Calculations on ZrAuCu₄ (space group F4̄3m) with AM05 yield a heat of formation of -0.29 eV/atom.
With HSE, we obtain for ScNi₆P₄ (space group P6̄m2) (remark: doubtful: it includes the strain energy of another functional's geometry) a heat of formation of -0.75 eV/atom.
With HSE, we obtain for Zr₄CN₃ (space group I4/mmm) a heat of formation of -1.69 eV/atom.
With HSE, we obtain for Y₃GaN (space group Pm3̄m) a heat of formation of -1.10 eV/atom.
With LDA, we obtain for lithium metaborate (space group Cc) (remark: doubtful: it includes the strain energy of another functional's geometry) a heat of formation of -2.62 eV/atom. As measured, LiBO2 (P21/c) has a formation enthalpy of -1032.2 kJ/mol, or -2.6745 eV/atom (298.15 K).
With r2SCAN+D3(BJ), we obtain for In₆ZnGeN₈ (space group P4̄2m) a heat of formation of -0.13 eV/atom.
Calculations on RbGaTe₂ (space group I4/mcm) with GGA-PBEsol yield a heat of formation of -0.67 eV/atom.
Calculations on Y₅ScC₄ (space group C2/m) with GGA-PBEsol yield a heat of formation of -0.33 eV/atom.
Calculations on ordered InSnI₀.₅Br₂.₅ (space group Cm) with PET-MAD-S 1.6 (machine-learned potential) yield a heat of formation of -0.86 eV/atom.
Calculations on LaScGe2 (space group Amm2) with HSE (remark: doubtful: it includes the strain energy of another functional's geometry) yield a heat of formation of -0.81 eV/atom.
Calculations on Ga₂AlBN₄ (space group P4̄2m) with MS2 yield a heat of formation of -0.69 eV/atom.
Calculations on KRhS₂ (space group R3̄m) with MS2 (remark: doubtful: it includes the strain energy of another functional's geometry) yield a heat of formation of -0.56 eV/atom.
Calculations on Nb₄C₃ (space group R3m) with GGA-PBEsol yield a heat of formation of -0.59 eV/atom.
Calculations on InAlMo2O8 (space group P-3m1) with LDA (remark: doubtful: it includes the strain energy of another functional's geometry) yield a heat of formation of -2.35 eV/atom.
Calculations on ordered ScNiGe₀.₅Si₀.₅ (space group P6̄m2) with PET-OMat-S (machine-learned potential) yield a heat of formation of -0.78 eV/atom.
With HSE, we obtain for Ta₄GaGeC₂ (space group P6̄m2) (remark: doubtful: it includes the strain energy of another functional's geometry) a heat of formation of -0.62 eV/atom.
With PET-MAD-S 1.6 (machine-learned potential), we obtain for Mg2TeS (space group Cm) a heat of formation of -1.33 eV/atom.
With LAK, we obtain for CsScO2 (space group P4/nmm) a heat of formation of -2.95 eV/atom.
Calculations on BaPtZn₂Sn (space group I4mm) with r²SCAN yield a heat of formation of -0.56 eV/atom.
With LDA, we obtain for CuAsSe (space group P3̄m1) (remark: doubtful: it includes the strain energy of another functional's geometry) a heat of formation of -0.04 eV/atom.
With GGA-PBEsol, we obtain for Pb7SnTe8 (space group Fm-3m) a heat of formation of -0.36 eV/atom.
With LAK, we obtain for ordered TiPtGe₀.₅Si₀.₅ (space group P4̄m2) a heat of formation of -0.99 eV/atom.
With vdW-DF2, we obtain for NbSn₂ (space group I4/mcm) a heat of formation of 0.12 eV/atom.
Calculations on 1T-TiSe2 (space group P-3m1) with r2SCAN+D3(BJ) yield a heat of formation of -1.30 eV/atom.
Calculations on NaLaTe₂ (space group R3̄m) with r2SCAN+rVV10 (remark: doubtful: it includes the strain energy of another functional's geometry) yield a heat of formation of -1.65 eV/atom.
With r²SCAN, we obtain for BaTiAs₂O₈ (space group P3̄m1) a heat of formation of -2.25 eV/atom.
Calculations on KLiMgSe₂ (space group I4̄m2) with MACE-MPA-0+D3(BJ) (machine-learned potential) yield a heat of formation of -1.32 eV/atom.
Calculations on PbCd₄Te₅ (space group Imm2) with PET-MAD-S 1.6+D3(BJ) (machine-learned potential) yield a heat of formation of -0.47 eV/atom.
Calculations on tantalum trialuminide (space group P6₃/mmc) with HSE yield a heat of formation of -0.17 eV/atom. Experimentally, TaAl3 (I4/mmm) has a formation enthalpy of -95.3 kJ/mol (298 K, Knudsen effusion mass spectrometry).
Calculations on CaSiF6 (space group R-3) with r2SCAN+D3(BJ)-ATM yield a heat of formation of -3.79 eV/atom. Experiment gives CaSiF6 (tetragonal) a formation enthalpy of -2824 kJ/mol (298.15 K).
With GGA-PBEsol, we obtain for ZrNb3C2N2 (space group Pmmm) a heat of formation of -1.07 eV/atom.
Calculations on zinc germanate (space group I4̄2m) with GGA-PBEsol yield a heat of formation of -1.56 eV/atom.